DFT results

V_N near the Si3N4/Si(111) interface (at a depth of 5.4 Å in amorphous Si3N4 from interface 1, 3-fold coordinated by Si) was studied in HSE06 (remark: one site in one model; the defect moves or rebonds away from this site; this method missed its lab check), where its trap energy ET − EV for the +1/-1 transition, referenced to the Si valence band equals 0.58 eV, its (+1/-1) charge transition level below the CBM of Si equals 0.54 eV, its thermodynamic transition level ε(+1/-1) relative to the valence band maximum of amorphous Si3N4 equals 2.05 eV and its thermodynamic transition level (+1/-1), energy below the conduction band minimum of amorphous Si3N4 equals 2.40 eV.
Within r²SCAN, interstitial O near the interfaces of the HfO2/SiO2 stack on Si(001) (0.1 Å into the amorphous SiO2 from interface 2, the first interface of SiO2 with HfO2, bonded to 1 Hf + 1 O + 1 Si at charge 0, bonded to 1 Hf + 1 Si at charge -2) (remark: one site in one model; one charge is only metastable; its depth differs with its charge; the same calculation in HSE06 missed its lab check) is found to have a trap energy ET − EV for the 0/-1 transition, referenced to the Si valence band of -0.89 eV.
Within TASK, an O vacancy with added 2 H near the interface of Si4O5N2 on Si(001) (4.7 Å into the amorphous Si4O5N2 from interface 1) (remark: one site in one model; one charge is only metastable; the passivant doesn't stay bonded at the defect; the defect moves or rebonds away from this site; its rebonding leaves an atom further out short of a bond; the same calculation in HSE06 missed its lab check) is found to have a trap energy ET − EV for the +4/+3 transition, referenced to the Si valence band of -1.54 eV and a trap energy ET − EV for the +3/+2 transition, referenced to the Si valence band of -0.66 eV.
an O vacancy near the interface of SiO2 on Si(110) (4.3 Å into the amorphous SiO2 from interface 1, at a site bonded to 2 Si) was studied in HSE06 (remark: one site in one model; one charge is only metastable; this method missed its lab check), where its trap energy ET − EV for the +2/+1 transition, referenced to the Si valence band equals -0.28 eV, its (+2/+1) charge transition level below the CBM of Si equals 1.40 eV, its thermodynamic transition level ε(+2/+1) relative to the valence band maximum of amorphous SiO2 equals 3.26 eV, its thermodynamic transition level (+2/+1), energy below the conduction band minimum of amorphous SiO2 equals 4.21 eV, its trap energy ET − EV for the +2/0 transition, referenced to the Si valence band equals -1.32 eV and its (+2/0) charge transition level below the CBM of Si equals 2.45 eV.
V_O near the interfaces of a Hf0.5Zr0.5O2/SiO2 bilayer on Si(001) (bottom Si(001)/a-SiO2 interface #4, 1.3 Å into the a-SiO2, site bonded to 2 Si) was studied in HSE06 (remark: one site in one model; a metastable level; this method missed its lab check), where its trap energy ET − EV for the +2/+1 transition, referenced to the Si valence band equals 0.21 eV, its (+2/+1) charge transition level below the CBM of Si equals 0.92 eV, its thermodynamic transition level ε(+2/+1) relative to the valence band maximum of amorphous Hf0.5Zr0.5O2 equals 3.50 eV, its thermodynamic transition level (+2/+1), energy below the conduction band minimum of amorphous Hf0.5Zr0.5O2 equals 1.81 eV, its thermodynamic transition level ε(+2/+1) relative to the valence band maximum of amorphous SiO2 equals 4.00 eV and its thermodynamic transition level (+2/+1), energy below the conduction band minimum of amorphous SiO2 equals 3.47 eV.
interstitial O near the HfO2/Si(001) interface (0.6 Å from interface 2 into the Si, lower (001) Si face in contact with HfO2, 2×Si bonds for Q = +2, 2×Si bonds for Q = 0) was studied in HISS (remark: one site in one model; the same calculation in HSE06 missed its lab check), where its trap energy ET − EV for the +2/0 transition, referenced to the Si valence band equals 0.56 eV.